Calculated properties

Formula & Space group & Case & Functional & Remark & Electron affinity χ [eV] \\
\hline
WSi3C4 & Cm & (010) surface, 6.2 Å film & HSE & doubtful: this k-mesh is coarse for a metal & 4.39 \\
SnN2 & Pa-3 & (001) surface, 12.7 Å film & HSE12s & - & 3.28 \\
(110)-oriented orthorhombic MgHN surface & Ama2, No. 40 & 8.8 Å thick film & HSE & - & 2.00 \\
(100)-oriented orthorhombic Ba2HgSb2 surface & Cmc2_1, No. 36 & 7.3 Å thick film & HSEsol & - & 2.96 \\
(010)-oriented monoclinic GdTaO4 surface & P2/c, No. 13 & 5.5 Å thick film & GGA-PBEsol & - & 4.05 \\
(11-20)-oriented trigonal CaSnTeO6 surface & P312, No. 149 & 7.9 Å thick film & GGA-PBEsol & - & 5.56 \\
KCdAs & P4/nmm & (100) surface, 6.8 Å film & r²SCAN & - & 2.97 \\
tetragonal FeWO4Cl & P4/nmm, No. 129 & nanosheet, 2-layer slab & HISS & not the ground state & 5.98 \\
(010)-oriented monoclinic In5NP2As2 surface & Cm, No. 8 & 8.2 Å thick film & HISS & - & 3.96 \\
(010)-oriented double perovskite Ca2CoTeO6 surface & - & 8.4 Å thick film & r²SCAN+rVV10 & - & 4.87 \\
(11-20)-oriented trigonal MgCd2STe2 surface & P3m1, No. 156 & 4.4 Å thick film & LDA & - & 3.56 \\
(110)-oriented tetragonal ordered MgSe0.5Te0.5 surface & I-42d, No. 122 & 13.1 Å thick film & HSE & - & 3.12 \\